When gaseous MnF4 (name: manganese tetrafluoride) is calculated with G0W0@ωB97X-D3(BJ)//ωB97X-D3(BJ) (remark: not checked against measurements), the binding energy of occupied level 13 (counted from the highest, with levels of like energy grouped) is 37.5 eV.
We ran G0W0@ωB97X-D3(BJ)//ωB97X-D3(BJ) on gaseous RuO2Br (name: bromodioxoruthenium) (remark: not checked against measurements) and found that its binding energy of occupied level 13 (counted from the highest, with levels of like energy grouped) is 24.6 eV, its binding energy of occupied level 14 (counted from the highest, with levels of like energy grouped) is 29.3 eV and its binding energy of occupied level 15 (counted from the highest, with levels of like energy grouped) is 30.2 eV.
We ran G0W0@ωB97X-D3(BJ)//ωB97X-D3(BJ) on gaseous P(OMe)3 (name: trimethoxyphosphine) and found that its binding energy of occupied level 13 (counted from the highest, with levels of like energy grouped) is 17.1 eV and its binding energy of occupied level 14 (counted from the highest, with levels of like energy grouped) is 19.2 eV.
When gaseous Hf(OMe)3(OSiMe3) (name: trimethoxo(trimethylsiloxo)hafnium) is calculated with G0W0@ωB97X-D3(BJ)//ωB97X-D3(BJ) (remark: not checked against measurements), the binding energy of occupied level 13 (counted from the highest, with levels of like energy grouped) is 15.4 eV, the binding energy of occupied level 14 (counted from the highest, with levels of like energy grouped) is 16.1 eV, the binding energy of occupied level 15 (counted from the highest, with levels of like energy grouped) is 21.8 eV, the binding energy of occupied level 16 (counted from the highest, with levels of like energy grouped) is 21.8 eV, the binding energy of occupied level 17 (counted from the highest, with levels of like energy grouped) is 22.7 eV and the binding energy of occupied level 18 (counted from the highest, with levels of like energy grouped) is 28.5 eV.
We ran G0W0@ωB97X-D3(BJ)//ωB97X-D3(BJ) on gaseous Ge(OH)(hfac) (name: (hexafluoroacetylacetonato)(hydroxo)germanium) and found that its binding energy of occupied level 13 (counted from the highest, with levels of like energy grouped) is 17.2 eV, its binding energy of occupied level 14 (counted from the highest, with levels of like energy grouped) is 17.8 eV, its binding energy of occupied level 15 (counted from the highest, with levels of like energy grouped) is 17.8 eV, its binding energy of occupied level 16 (counted from the highest, with levels of like energy grouped) is 18.9 eV and its binding energy of occupied level 17 (counted from the highest, with levels of like energy grouped) is 19.9 eV.
When gaseous TeI3 (name: tellurium triiodide) is calculated with G0W0@ωB97X-D3(BJ)//ωB97X-D3(BJ) (remark: not checked against measurements), the binding energy of occupied level 13 (counted from the highest, with levels of like energy grouped) is 18.7 eV, the binding energy of occupied level 14 (counted from the highest, with levels of like energy grouped) is 19.1 eV, the binding energy of occupied level 15 (counted from the highest, with levels of like energy grouped) is 21.0 eV, the binding energy of occupied level 16 (counted from the highest, with levels of like energy grouped) is 21.3 eV and the binding energy of occupied level 17 (counted from the highest, with levels of like energy grouped) is 23.0 eV.